We ran rev-vdW-DF2 on the bond scission of adsorbed MoOF that gives MoO* and F* on molybdenum (111) (remark: this method puts whole depositions too far uphill) and found that its Δ_rE for separately adsorbed species is 0.26 eV.
When the reaction Si-H* + SiCl4 → Si-Cl* + SiHCl3 on Si(110) surface with each topmost Si atom capped by one hydrogen atom (slab cell with a surface area of 1.25 nm²) is calculated with optB88-vdW//r2SCAN+rVV10 (remark: not checked against measurements), the final-state energy with products adsorbed, relative to reactants at infinite separation is -0.53 eV, the overall reaction energy, separated reactants to separated products is -0.13 eV and the desorption energy E_des of the gas-phase product is 0.40 eV.
When the etch step *OH + *OH → *O + H2O(g) (H2O forming from OH and a neighbouring OH; once the site has reacted with 2 HCl) on clean (0001) facet of α-Al2O3 (A = 1.37 nm² per surface cell) is calculated with rev-vdW-DF2//r2SCAN+rVV10 (remark: not checked against measurements; the initial surface may have a lower form), the energy of reaction with the products at infinite separation is 2.53 eV and the reaction energy to the adsorbed products, before desorption is 1.35 eV.
When the reaction Mo((CH3)3CNH)((CH3)3CN)(NH3)* → Mo((CH3)3CNH2)((CH3)3CN)(NH2)* on Mo/N-terminated β-Mo2N(001) is calculated with rev-vdW-DF2 (remark: this method puts whole depositions too far uphill; the program warned about an electronic state), the Δ_rE for separately adsorbed species is -0.02 eV.
When the reaction CHOH* → HCO* + H* on Ir(211) is calculated with RPBE//rev-vdW-DF2 (remark: not checked against measurements), the Δ_rE for separately adsorbed species is -0.56 eV.
When OSiO* → SiO* + O* on Al/Sc-terminated Al3Sc(111) is calculated with r2SCAN+rVV10//rev-vdW-DF2 (remark: not checked against measurements), the Δ_rE for separately adsorbed species is -0.23 eV.
We ran RPBE//rev-vdW-DF2 on the bond scission of adsorbed CH3CH(CH3)CH(CH3)CH3 that gives CH3CH(CH3)C(CH3)CH3* and H* on ruthenium (10-15) (remark: not checked against measurements) and found that its Δ_rE for separately adsorbed species is 0.04 eV.
When the reaction N-H* + MoCl5 → N-MoCl4* + HCl at a full inhibitor layer of benzotriazole (bound by benzotriazole + NH2* → C6H4N3* + NH3; 3.4 per nm²), less one molecule per cell, on amorphous Si3N4 with 4.3 NH2 and 4.3 NH per nm² (1.16 nm² cell) is calculated with optB88-vdW//r2SCAN+rVV10 (remark: not checked against measurements; its edge-sharing tetrahedra may be unusually reactive; one patch of a glass that a learned potential made; the slab has a lower form), the overall reaction energy, separated reactants to separated products is -0.29 eV.
We ran rev-vdW-DF2//r2SCAN+rVV10 on the reaction HfCl4 → HfCl3* + Cl* at a full inhibitor layer of butylphosphonic acid (bound by BuPO3H2 → PC4H10O3* + ½ H2; 5.4 per nm²), less one molecule per cell, on clean Cu(111) surface (slab cell with a surface area of 1.48 nm²) (remark: not checked against measurements; the inhibitors move aside, over an unknown barrier; the reference layer relaxed to a lower form) and found that its final-state energy with products adsorbed, relative to reactants at infinite separation is -1.30 eV.
We ran ωB97M-V//r2SCAN+rVV10 on the reaction O-[C3H9Si]* + Mo(NMe2)4 → O-Mo(NMe2)3* + [C3H9Si]NMe2 (Mo(NMe2)4 = tetrakis(dimethylamido)molybdenum) at a full inhibitor layer of (dimethylamino)trimethylsilane (bound by SiMe3(NMe2) + H* → SiC3H9* + C2H7N; 2.8 per nm²) on non-crystalline SiO2 with 4.1 surface OH groups per square nanometer (slab cell with a surface area of 1.45 nm²) (remark: not checked against measurements; its electronic state is in doubt; one patch of a glass that a learned potential made; the slab has a lower form) and found that its final-state energy with products adsorbed, relative to reactants at infinite separation is 0.93 eV.
We ran ωB97M-V//r2SCAN+rVV10 on the reaction C2H4(g) → C2H4* (addition to dangling bonds; one C atom bonds to each site) at two neighbouring top atoms (bare C and bare C) on otherwise H-terminated diamond (111) surface (lateral cell area of 0.88 nm²) (remark: not checked against measurements; a structure isn't fully relaxed; its electronic state is in doubt) and found that its reaction energy ΔE, separated reactants → product is -4.55 eV.
When the surface reaction Co(CH2CHCH2)* + H* → Co* + CH3CHCH2* on the Si-terminated CoSi2(111) surface is calculated with r2SCAN+rVV10//rev-vdW-DF2 (remark: this method puts whole depositions too far uphill), the Δ_rE for separately adsorbed species is 0.41 eV.
We ran RPBE//rev-vdW-DF2 on *SiH3F → *SiH2F + *H on C54-TiSi2(111) (Si-terminated) (remark: not checked against measurements) and found that its Δ_rE for separately adsorbed species is -0.14 eV.
When the reaction O-H* + MoCl5 → O-MoCl4* + HCl on Cu2O(100) with 5.6 bridging OH per nm² (a model of copper's native oxide) (1.43 nm² cell) is calculated with rev-vdW-DF2//r2SCAN+rVV10 (remark: not checked against measurements), the final-state energy with products adsorbed, relative to reactants at infinite separation is -2.02 eV, the overall reaction energy, separated reactants to separated products is -1.66 eV and the desorption energy E_des of the gas-phase product is 0.36 eV.
We ran rev-vdW-DF2 on the reaction NH2* → NH* + H* on Ru/Si-terminated CsCl-type RuSi(110) (remark: not checked against measurements) and found that its Δ_rE for separately adsorbed species is -0.02 eV.
We ran RPBE//rev-vdW-DF2 on CH3C(CH3)N* → CH3C(CH2)N* + H* on Ni/Si-terminated NiSi(111) (remark: not checked against measurements) and found that its Δ_rE for separately adsorbed species is -0.39 eV.